Computed values

| Crystal | Space group | Case | Functional | Remark | Result |
|---|---|---|---|---|---|
| the reaction Ru(EtCp)2* → Ru(cyclo[C(CHCH3)CHCHCHCH])(EtCp)* + H* on Ru/Si-terminated CsCl-type RuSi(110) | - | - | harmonic transition-state theory on RPBE//rev-vdW-DF2 | the reactant is unbound in this method, so this means little | log10 k_fwd (s⁻¹) at 200 °C -2.6; log10 k_fwd (s⁻¹) at 300 °C 0.1; log10 k_fwd (s⁻¹) at 400 °C 2.0 |
| amorphous InGaZnO4 | - | Ga atom (neighbours O at 1.84, 1.85, 1.88 and 1.88 Å; H at 2.18 Å; nearest metal Zn at 2.85 Å; 2.18 Å from the defect) at interstitial H (charge 0; as H on metal; nearest metals Zn at 1.7 Å, Ga at 2.2 Å, Zn at 2.8 Å, Ga at 2.8 Å and Ga at 3.0 Å) | HSE06 on r2SCAN geometries | a learned potential made the glass; this form is never the stable one in HSE06 | s-orbital spin population in the atom's PAW sphere -0.004 electrons; atomic p spin population (PAW sphere) -0.002 electrons; net spin of d character in the atom's projector augmented-wave sphere 0.007 electrons |
| polar orthorhombic (Pca21) Hf0.5Zr0.5O2 with N on 3.12% of the anion sites and compensating vacancies on 1.56% of the O sites | - | stress-free, one quasi-random Hf16Zr16O61N2 cell, uniform polarization reversal with oxygen crossing the cation planes, through Pbcm | PBEsol | the same calculation in r2SCAN+rVV10 missed its lab check; real films switch at far lower fields | forward intrinsic coercive field (maximum-slope estimate from the switching path) 19.0 MV/cm; intrinsic coercive field for backward switching, from the steepest slope of the energy path 18.5 MV/cm |
| 3C-silicon carbide | F4̄3m, no. 216 | Mo_{C} defect | DD-RSH-CAM | - | photoluminescence linewidth at 300 K for recombination of a valence-band hole with the defect in charge state +1 0.40 eV |
| an isolated pair of neutral Mg and Ga atoms | - | lowest electronic state found, classical scattering by the repulsive part of the potential, by centre-of-mass energy | scalar-relativistic CCSD(T) | not checked against measurements | transport cross section at 100 eV 2.94 Å²; transport cross section at 300 eV 1.74 Å²; transport cross section at 1000 eV 0.843 Å²; transport cross section at 3000 eV 0.386 Å² |
| the first transition state in the aqueous cleavage of the Ga-As bond of Ga(OH)2(H2O)-AsH2 (a cluster model of GaAs) by OH⁻ | - | 3 further explicit waters, etchant at 1 mol/L, hydrolysis; at this point: Ga-O forms and Ga-As breaks | B3LYP-D4/C-PCM | - | Ga–As distance to the leaving group 3.377 Å; absolute value of the imaginary frequency 74 cm^-1; Ga···O distance for the bond being formed 1.986 Å; angle between the incoming and leaving groups at the reaction center 74 deg |
| a-In-Zn-O (cation ratio In:Zn = 1:1) | - | O atom (bonded to 2 In and 1 Zn; 2.89 Å from the defect) at interstitial H (charge -1; as a hydroxyl; nearest metals Zn at 2.4 Å, Zn at 2.5 Å, In at 2.5 Å, In at 2.6 Å and In at 2.7 Å) | r2SCAN | such values missed their lab check; a learned potential made the glass; it may ionize in a larger cell; metals trap two of the electrons, and in HSE06 such forms are almost never as stable as charge +1; includes a lasting rearrangement of the glass | ¹⁷O quadrupole coupling C_Q (eQV_zz/h) 4.04 MHz; asymmetry parameter of the nuclear quadrupole interaction 0.62 |
| zirconium trialuminide (ZrAl₃) | I4/mmm, no. 139 | (1 1 2) surface plane, outer planes as cut: AlZr/Al2/AlZr/Al2 at depths of 0.0/0.7/1.3/2.0 Å, axes: 4.0 × 4.0 × 17.3 Å | rev-vdW-DF2 | not checked against measurements | surface formation energy (at mid-range chemical potentials) 1.86 J/m2; surface formation energy (Al-poor limit) 1.81 J/m2; surface formation energy (Al-rich limit) 1.92 J/m2 |